the aqueous reaction CH3C(O)OOH + SiF3(SiH2CH3) → CH3COOH + SiF3(OSiH2CH3), undissociated molecules at 1 mol/L in pure water, no explicit solvent
functional: ωB97M-V/C-PCM//B3LYP-D4
remark: checked against only a few measurements
Gibbs energy of reaction at 25 °C: -549.5 kJ/mol

amorphous In-Zn oxide (In:Zn = 2:1), O atom (bonded to 3 In and 1 Zn at 1.93 to 2.28 Å), defect-free, quenched sample 5
functional: HSE06 on r2SCAN geometries
remark: such values missed their lab check; a learned potential made the glass
quadrupole coupling C_Q of ¹⁷O: 1.69 MHz

amorphous In-Zn-O with In:Zn = 1:1, Zn atom (bonded to 4 O at 1.99 to 2.06 Å), sample 6, generated by quenching, no defect introduced
functional: HSE06 on r2SCAN geometries
remark: such values missed their lab check; a learned potential made the glass
quadrupole coupling C_Q of ⁶⁷Zn: 34.5 MHz

InGaZnO4 (amorphous, surface OH: 6.9 nm⁻²), gain peak (mostly the wag of CH2 bonded to C and Zn) in the infrared difference spectrum (after less before, reacting groups only, field normal to the surface, 20 cm-1 line width) of the step O-H* + ZnEt2 → O-ZnEt* + C2H6, 1.2 nm² per periodic cell
functional: r2SCAN+rVV10
remark: such values missed their lab check in r2SCAN+rVV10; one small patch, and a learned potential made the glass; noisy force constants; the product may have lower forms
harmonic wavenumber: 1190 cm-1

low quartz (SiO2), Al_Si–v_O pair, total magnetic moment 1 μB for q = 0 and 0 μB for q = -1
functional: DD-r2SCAN
remark: one charge is never the lowest (negative U)
transition level above valence band (0/-1): 5.45 eV
transition level below conduction band (0/-1): 5.13 eV

Si2CN4 [Aea2], Y on C's site
functional: HSE
remark: a further charge may be stable; not checked against measurements
highest stable charge: 3 e
lowest stable charge: -1 e

single Ca atom on freestanding 1H-MoTe2 monolayer with one Te vacancy in the top Te layer, at the first-order saddle point of the penetration path
functional: r2SCAN+rVV10
height above the sheet's mid-plane: -1.13 Å
Bader charge of Ca: 1.28 e
Hirshfeld moment of Ca: 0.05 μB
net spin moment: 0.0 μB
shortest Ca-Te distance: 2.69 Å
shortest Ca-Mo distance: 2.90 Å

o-HfO2 [Pca21, orthorhombic], C_O defect, O site in a shell of 4 Hf, mean radius 2.18 Å, charge states +3 and +2 with net moments of 1 μB and 0 μB respectively
functional: DD-r2SCAN + one-dimensional multiphonon theory with HSE06 coupling
remark: it has rearranged away from the named sites; other routes probably dominate; such values missed their lab check badly, and real capture can be far faster
direct multiphonon capture cross-section at 300 K (electron capture at charge +3): 1.9e-24 cm²

homogeneous gas reaction in which MoO(CH3)Cl3 and Al(CH3)3 swap ligands to yield MoO(CH3)2Cl2 and Al(CH3)2Cl
functional: transition-state theory with Eckart tunneling on PBE0-D3(BJ)//ωB97X-D3(BJ)
remark: not checked against measurements; overstated, as the saddle lies below the reactants
log10 of the rate constant in cm³ molecule⁻¹ s⁻¹ (100 °C, high-pressure limit): -13.3
log10 of the rate constant in cm³ molecule⁻¹ s⁻¹ (200 °C, high-pressure limit): -13.8
log10 of the rate constant in cm³ molecule⁻¹ s⁻¹ (300 °C, high-pressure limit): -14.2
log10 of the rate constant in cm³ molecule⁻¹ s⁻¹ (400 °C, high-pressure limit): -14.4

a-In–Ga–Zn–O with cation ratio In:Ga:Zn = 1:3:6, Zn atom (neighbours O at 2.01, 2.01 and 2.02 Å; H at 1.75 Å; nearest metal Ga at 2.86 Å; 1.75 Å from the defect) at an O vacancy holding two H (charge 0; as two H on metals; the missing O was bonded to 1 Ga and 3 Zn; nearest metals Ga at 1.6 Å, Zn at 2.1 Å, Zn at 2.2 Å, Zn at 2.7 Å and Zn at 3.4 Å)
functional: HSE06 ΔSCF on r2SCAN geometries
remark: not checked against measurements; a learned potential made the glass
core-level Zn 2p binding-energy shift (relative to its element's mean in the defect-free film): 0.55 eV

SiO2/4H-SiC structure (polar faces) after nitridation, interstitial H (charge -1; 3.1 Å into the amorphous SiO2 from the interface at the Si face (0001) of 4H-SiC; nearest its centre are H at 0.0 Å, Si at 1.5 Å and O at 2.2 Å) in a stack
functional: PBEsol on HSE06 geometries
remark: atoms' shifts narrowly missed their lab check; one small model of the interface
initial-state O 1s binding-energy shift caused by the defect (one atom 2.7 Å from the defect's centre): -0.72 eV
initial-state Si 2p binding-energy shift caused by the defect (one atom 2.9 Å from the defect's centre): -0.49 eV
initial-state O 1s binding-energy shift caused by the defect (one atom 3.0 Å from the defect's centre): -0.53 eV
initial-state O 1s binding-energy shift caused by the defect (one atom 3.2 Å from the defect's centre): -0.43 eV
initial-state Si 2p binding-energy shift caused by the defect (one atom 3.3 Å from the defect's centre): -0.87 eV
initial-state N 1s binding-energy shift caused by the defect (one atom 3.4 Å from the defect's centre): -1.15 eV

decomposition of adsorbed AlH(N(CH3)2) to adsorbed Al(N(CH3)2) and an adsorbed hydrogen atom on the Al/Ru-terminated (110) surface of RuAl
functional: harmonic transition-state theory on rev-vdW-DF2
remark: this method missed its lab check on barriers
log10 of the forward rate constant in s⁻¹ (200 °C): 11.9
log10 of the forward rate constant in s⁻¹ (300 °C): 12.2
log10 of the forward rate constant in s⁻¹ (400 °C): 12.4

Al3Ti [I4/mmm], antisite disorder, D022 structure, long-range order parameter 0.89, where 1 is ordered and 0 random, begun with parallel moments, atoms at rest, averaged over directions, two spin channels in parallel
functional: LDA + Kubo-Greenwood on PBEsol geometries
remark: not checked against measurements; spin mixing could raise it; relaxed without spin
residual resistivity: 106 μΩ cm

HfZrO4 [Pc], Al on Zr's site next to Y on Hf's site, polar orthorhombic phase, Hf and Zr in alternate (001) planes, charge -1, spin 1/2, about C1 symmetry, nucleus: O with 1 Al at 1.92 Å, 1 Zr at 2.40 Å and 1 Y at 2.43 Å, with the most spin
functional: r2SCAN on HSE06 geometries
remark: this charge is never the stable one; in a test radical the isotropic part was over 25% off the all-electron value
isotropic ¹⁷O hyperfine coupling a: -93.5 MHz
axial ¹⁷O hyperfine coupling b (A∥ = a + 2b): -114 MHz

ZrF4 in the amorphous phase, reaction Zr* + 4 F* + 4 HBr(g) → Zr vacancy + ZrBr4(g) + 4 HF(g) at a top Zr atom (originally bonded to 6 F), 1.39 nm² slab cell
functional: HSE06-D3(BJ)//r2SCAN+rVV10
remark: r2SCAN+rVV10 missed its lab check on which materials etch; one site of one small amorphous model
overall reaction energy per atom removed: 3.14 eV

amorphous In-Ga-Zn oxide (In:Ga:Zn = 2:3:1), Zn atom (with a share of the trapped electrons; neighbours O at 1.94, 1.99 and 2.00 Å; nearest metal In at 2.82 Å; 3.69 Å from the defect) at interstitial H (charge -1; as a hydroxyl; nearest metals Ga at 2.5 Å, In at 2.7 Å, In at 2.8 Å, In at 3.0 Å and Ga at 3.0 Å)
functional: LAK on r2SCAN geometries
remark: such values missed their lab check; a learned potential made the glass; it may ionize in a larger cell; metals trap two of the electrons, and in HSE06 such forms are almost never as stable as charge +1
quadrupole coupling C_Q of ⁶⁷Zn: 23.7 MHz
field-gradient asymmetry η: 0.55